r²SCAN gives LaMg3Pt (P21/m) an average partial charge on lanthanum by Bader partitioning of 1.30 e, an average partial charge on magnesium by Bader partitioning of 0.64 e and an average partial charge on platinum by Bader partitioning of -3.24 e. r²SCAN gives MgPtSn2 (Cmcm) an average partial charge on magnesium by Bader partitioning of 1.56 e, an average partial charge on platinum by Bader partitioning of -1.85 e and an average partial charge on tin by Bader partitioning of 0.14 e.